| formula | symmetry | method | remark | calculated VBM–CBM gap [eV] |
|---|---|---|---|---|
| monoclinic Sr2As2O2Te3 | C2/m, no. 12 | HSE06 | - | 0.77 |
| rhombohedral MnFe2Ni | R-3m, no. 166 | LDA (VWN) | doubtful | 0.00 |